ZnSc4N3 (P63/mmc), element: N; r²SCAN, initial state alone; mean initial-state estimate of the N 1s binding energy 395.98 eV; range of the initial-state estimates of N 1s over the sites 0.16 eV
Ga24TiSi7C8N24 (Cm), element: N; r²SCAN, initial state alone; mean initial-state estimate of the N 1s binding energy 394.87 eV; range of the initial-state estimates of N 1s over the sites 0.30 eV